We ran DFT-PBEsol on MnCo in P-3m1 and found that its unit cell dimension a is 2.440 angstrom, its lattice parameter c is 7.806 angstrom, its crystallographic density D_x is 9.393 g/cm3, its average distance from each atom to its closest neighbor is 2.387 angstrom and its shortest interatomic distance is 2.387 angstrom. We ran DFT (r2SCAN) on the (010) surface of ScTa2Ru in Immm (9.0 Å film) and found that its γ_surf is 2.18 J m-2. When a neutral native Ca interstitial in CaCuSn in P31m (27-atom simulation cell) is calculated with hybrid DFT (HSE06), the electronic density of states near the Fermi level (within about 0.4 eV) is 0.349 states/eV per atom. We ran rVV10 on NbSn2Te3SSe2 in Cm and found that its electronic density of states near the Fermi level (within about 0.4 eV) is 0.514 states/eV per atom and its enthalpy of mixing ΔH_mix from the C2/m end members NbSn2S4Se2 and NbSn2Te4Se2 is -19.45 meV/atom. We ran HSE12s on a sheet of LiO2Cl in P42/ncm (3 layers) and found that its calculated band-gap energy is 4.85 eV. We ran DFT-PBEsol on P substituting for Se in Zn3SSeTe in Imm2 (1 in 5) and found that its ΔE_sub is 1.61 eV. We ran PBEsol+D3 on the (100) surface of Cs2MgI4 in I4/mmm (11.6 Å film) and found that its E_vac − E_VBM is 4.96 eV. We ran DFT-PBEsol on a neutral missing S atom (next to 2 Co, 1 Cr and 1 Mg) in MgCoCrS4 in Imma (28-site supercell, all Δμ = 0 relative to the elemental phases) and found that its formation enthalpy is 2.69 eV. We ran r2SCAN+SOC on the (001) surface of Zr6Zn5In in Immm (13.1 Å film) (remark: doubtful: it includes the strain energy of another functional's geometry) and found that its γ_surf is 1.77 J m-2. When RhPt in R-3m is calculated with DFT (r2SCAN), the electronic density of states near the Fermi level (within about 0.2 eV) is 1.596 states/eV per atom and the mean Fermi speed is 3.950 10⁵ m/s. When a neutral Ir vacancy (site 1 of 2) in CrIr3 in Pmmn (32-atom cell, Cr-rich) is calculated with PET-OMat-S (machine-learned potential), the formation enthalpy is 1.95 eV. When ordered Hf0.75Zr0.25Se2 in P1 is calculated with LAK, the CBM effective mass is 0.79 mₑ. We ran DFT (r2SCAN) on a (111)-oriented film of Ti6In2N (thickness ≈ 10 Å, indices referred to the ordered cell) and found that its work function Φ is 4.56 eV. When a sheet of FeMoO4Cl in P4/nmm (1 layer) is calculated with PBEsol+SOC (remark: not the ground state), the EA is 6.80 eV. We ran vdW-DF2 on a (100)-oriented film of Sc5SbSe5 (approximately 12 Å thick, indexed in the ordered unit cell, with Al on the outermost Sc sites) and found that its work function Φ is 5.58 eV. We ran HISS on Zn incorporated on the Al sublattice (site 2 of 5) in ordered In1.5Al2.5N3P in P3m1 (1/15 substitution) and found that its electronic density of states near the Fermi level (within about 0.4 eV) is 0.045 states/eV per atom. When a (110) film of PdNiCu4 (about 9 Å thick) is calculated with hybrid DFT (HSE06), the work function Φ is 4.62 eV. When Tl incorporated on the In sublattice (site 2 of 2) in KYIn2Cl6 in R3 (1/6 substitution) is calculated with DFT-PBEsol, the ΔE_sub is -0.44 eV. We ran PET-OMat-S (machine-learned potential) on a neutral Te vacancy in Hf3TiSe6Te2 in P2/m (24-atom cell, from the pure elements) (remark: doubtful: it includes the strain energy of another functional's geometry) and found that its formation enthalpy is 2.36 eV. When a (110)-oriented surface of Ti2NbPd in P4/mmm (9.0 Å thick film) is calculated with r2SCAN+SOC, the electronic density of states near the Fermi level (within about 0.2 eV) is 1.264 states/eV per atom. When a (11-20)-oriented surface of ordered Ga0.8Al0.2P0.6As0.4 in R3m (3.9 Å thick film) is calculated with DFT (r2SCAN), the EA is 3.63 eV. We ran DFT (r2SCAN) on Ti3Fe8Al in R3m (remark: doubtful) and found that its electronic density of states near the Fermi level (within about 0.4 eV) is 0.583 states/eV per atom, its spin polarisation of the electronic states near the Fermi level is 3.78 % and its largest on-site spin moment is 2.237 μB. When Pd5Au in Cmmm is calculated with PET-OMat-S (machine-learned potential), the G_H is 34.41 GPa, the Young's modulus E in the Hill approximation is 96.31 GPa, the polycrystalline Poisson's ratio ν (Hill average) is 0.399, the isotropic aggregate V_P is 4.004 km s⁻¹, the transverse acoustic velocity v_T in polycrystalline form is 1.639 km s⁻¹ and the θ_D from the mean sound velocity is 220.3 K. We ran DFT-PBEsol on Cd3Sn3WO12 in R3 and found that its calculated maximum gap around the Fermi energy is 1.374 eV and its calculated electronic gap between occupied and empty levels is 1.374 eV.